gaseous Mo(PMe3), name: (trimethylphosphine)molybdenum by ωB97X-D3(BJ) (remark: a ground state's spin is unsure) → Mo–P interatomic distance 2.637 Å
gaseous Mo(PF3)⁻, quartet, anion of: (trifluorophosphine)molybdenum by ωB97X-D3(BJ) (remark: a ground state's spin is unsure) → Mo–P interatomic distance 2.222 Å